Simulation summary

According to r2SCAN, an O atom (bonded to 1 In and 3 Zn; 2.00 Å from the defect) at interstitial H (charge +1; as a hydroxyl; nearest metals In at 2.5 Å, Zn at 2.6 Å, In at 2.6 Å, Zn at 2.7 Å and Zn at 2.8 Å) in amorphous InGaZnO_x (In/Ga/Zn molar ratio 2/1/3) (remark: not checked against measurements; a learned potential made the glass; without the cell's charged background, about 0.2 eV higher per unit of positive charge; with the core hole its sign may differ) has a ΔEB(O 1s, initial state) with respect to the pristine-film O average of -0.17 eV and an initial-state chemical shift of the O 1s XPS binding energy from the same atom's defect-free value of 0.12 eV.

At the DD-PBE0 on HSE06 geometries level, Hf on Ge's site next to N on O's site in alpha-quartz GeO2 [P3121] (charge +1, spin 1, about C1 symmetry) shows an integrated spin density summed over all Ge sites of 0.00 electrons, an integrated spin density summed over all Hf sites of -0.02 electrons, an integrated spin density summed over all N sites of 1.89 electrons and an integrated spin density summed over all O sites of 0.13 electrons.

According to CCSD(T) with measured sublimation enthalpies and rev-vdW-DF2's formation energy of the solid, the reaction Ti(CH3)2Cp2(g) + 6 SiH2I2(g) → TiSi2(s) + 6 C2H4(g) + 4 SiI2(g) + 4 HI(g) has a reaction enthalpy at 298 K of 8.84 eV.

At the r2SCAN on HSE06 geometries level, the F_{i}-S_{O} associate in monoclinic HfO2 (charge 0, spin 1/2, on the O site with 3 Hf at a mean 2.08 Å, about C1 symmetry, nucleus: Hf with 7 O at 2.10 to 2.25 Å and 1 S at 2.55 Å, 2.55 Å from the atom with the most spin) (remark: this charge is never the stable one; the isotropic part lacks core polarization) shows an isotropic hyperfine coupling constant of ¹⁷⁷Hf of -11.2 MHz and a dipolar ¹⁷⁷Hf hyperfine coupling constant T (A∥ = a_iso + 2T) of 0.57 MHz.